Computed values

* tetragonal bismuth copper oxide (Bi₂CuO₄) (space group I4cm), (1 0 0) surface, terminated by half a layer of Cu, with O beneath: r²SCAN calculated Eg(surface) 1.00 eV
* orthorhombic K₃ErSi₃O₈(OH)₂ (space group Pnma), erbium on the potassium site, 4c lattice site at (0.13, 0.25, 0.08) in reduced coordinates: HSE (remark: further charges may be stable; 4f levels left out) (2+/+) double donor level above the valence band 5.35 eV, (2+/+) double donor level below the conduction band 1.19 eV, (+/0) donor level above the valence band 6.22 eV, (+/0) donor level below the conduction band 0.31 eV
* monoclinic K₃Cd₂SbO₆ (space group C2/m), cadmium-site indium: HSE (remark: further charges may be stable) (+/0) donor level above the valence band 3.28 eV, (+/0) donor level below the conduction band 0.05 eV
* tetragonal niobium vanadium oxide (NbVO₅) (space group P4/nmm), (1 0 2) surface, terminated by O (out of VO₃), with O, half a layer of O, Nb, VO₃, O, VO₂ (out of VO₃) and Nb beneath: r²SCAN γ_surf 0.51 J/m2
* rhombohedral CdGaSbS (space group R3m), Sᵢ diffusion, path: the easiest: HSE06 on a learned potential's paths migration energy barrier 0.43 eV
* LiNb3O8 (space group Cmcm), Pm on Li's site, in the growth that favours it most: r2SCAN with HSE06 band edges (remark: further charges may be stable) formation energy (charge +2, Fermi level at VBM) -6.76 eV
* D019 WCo₃ (space group P6₃/mmc), cobalt vacancy (V_Co) diffusion, path: the easiest that leads in all three directions: r2SCAN on a learned potential's paths migration energy for three-dimensional diffusion 1.68 eV
* CaMg(AsO4)F (space group C2/c), Ca vacancy, in the growth that favours it most: r2SCAN with HSE06 band edges formation energy with the Fermi level at midgap 1.31 eV